First-principles data

1. C14H13N3O2S (#2): r2SCAN+rVV10 electrons per atom (filled shells, C 2p) 2.7, band centre from the valence band top (filled shells, C 2p) -5.22 eV, electrons per atom (filled shells, H 1s) 0.7, band centre from the valence band top (filled shells, H 1s) -5.49 eV, electrons per atom (filled shells, O 2p) 4.4, band centre from the valence band top (filled shells, O 2p) -3.93 eV
2. S5SiY7 (#63): r2SCAN states at the Fermi level 0.49 per eV per atom
3. WMoSe2S2 (P-3m1): r2SCAN+rVV10 mean Bader charge (W) 1.48 e, mean Bader charge (Mo) 1.03 e, mean Bader charge (Se) -0.51 e, mean Bader charge (S) -0.74 e
4. Zr5Mn4Zn (P4/mmm): r2SCAN formation energy -0.06 eV per atom
5. CoK2O4Si (#29): r2SCAN+U electrons per atom (filled shells, O 2p) 5.2, band centre from the valence band top (filled shells, O 2p) -3.01 eV
6. At2Fe (#72): r2SCAN+rVV10 mean Bader basin volume (Fe) 15.7 Å³, mean Bader basin volume (At) 49.3 Å³
7. FeMgO6Sn2 (#1): r2SCAN+U shifted to the HSE06 gap refractive index at 589 nm (at 29° from c) 1.97, refractive index at 589 nm (at 50° from b) 2.01, refractive index at 589 nm (at 22° from a) 2.02
8. CoO6PtTe (#102): r2SCAN+U mean spins with what they induce (Co) 3 μB
9. Na2O7Se2 (#2): r2SCAN formation energy -1.16 eV per atom [observed: Na2O7Se2 (phase not stated): formation enthalpy -1322 kJ/mol (single crystal, 298.15 K, calorimetry)]
10. In4LaMgO8 (#160): r2SCAN (remark: metallic, and in good metals electrons carry most of the heat) bulk over shear modulus 3.90, longitudinal sound speed 5.40 km/s, transverse sound speed 2.36 km/s, mean sound speed 2.67 km/s, Debye temperature 328 K, minimum lattice thermal conductivity 0.96 W/(m K)
11. NaTe2Tl3 (#12): r2SCAN+rVV10 energy above hull 68 meV/atom, cohesive energy 2.66 eV/atom, density 6.82 g/cm³, formation energy with spin-orbit coupling -0.420 eV/atom
12. CsGaGeO4 (#173): HSE06 calculated band gap 5.18 eV
13. Al2Ir2MnNiV2 (#115): r2SCAN field gradient Vzz (Al) -0.70 ×10²¹ V/m², field gradient's asymmetry (Al) 0.00, quadrupole coupling size (Al) 2.49 MHz, highest NQR line (Al) 0.747 MHz
14. K2P2Ti (#72): r2SCAN+rVV10 field gradient Vzz (K) -1.42 ×10²¹ V/m², field gradient's asymmetry (K) 0.74, quadrupole coupling size (K) 2.08 MHz, highest NQR line (K) 1.13 MHz, field gradient Vzz (Ti) -5.14 ×10²¹ V/m², field gradient's asymmetry (Ti) 0.12
15. BrCl3La4O4 (#99): r2SCAN calculated band gap 4.46 eV
16. GaNi2 (#164): r2SCAN interband ε2 (0.5 eV) 90, interband ε2 (0.75 eV) 47, interband ε2 (1 eV) 32, interband ε2 (1.25 eV) 23, interband ε2 (1.5 eV) 21, interband ε2 (2 eV) 14